Calculated properties

| compound | symmetry | system | theory | remark | E_surf [J/m^2] |
|---|---|---|---|---|---|
| In2GaTe3 | Immm | (100) surface, 8.7 Å film | PW91 | doubtful: it includes the strain energy of another functional's geometry | 0.28 |
| TaGa2Al | I-4m2, no. 119 | (1 0 0)-oriented surface, 3.8-Å-thick slab | PBE | doubtful: it includes the strain energy of another functional's geometry | 1.79 |
| wurtzite MgTe | P63mc, no. 186 | (11-20)-oriented surface, 6.8-Å-thick slab | r2SCAN | doubtful: it includes the strain energy of another functional's geometry | 0.38 |
| FeCo5 | P2/m, no. 10 | (0 0 1)-oriented surface, 6.0-Å-thick slab | PET-OMat-S (machine-learned potential) | - | 2.12 |
| HgMgTe2 | R3m | (11-20) surface, 4.6 Å film | PBEsol | - | 0.23 |
| rutile IrO2 | - | (0 0 1)-oriented surface, 6.3-Å-thick slab | PBE | doubtful: it includes the strain energy of another functional's geometry | 2.24 |
| FePtNi2 | Pmmm, no. 47 | (1 1 0)-oriented surface, 8.4-Å-thick slab | LDA | doubtful: it includes the strain energy of another functional's geometry | 2.51 |
| BeCd4Se2Te3 | Cm, no. 8 | (0 1 0)-oriented surface, 6.5-Å-thick slab | PBEsol | - | 0.33 |